Calculated properties

| Crystal | Space group | Case | Theory | Theoretical band gap [eV] |
|---|---|---|---|---|
| trigonal Ga3P2As(11-20) surface | P3m1 | 5.8 Å thick | HSE06@PBE | 0.94 |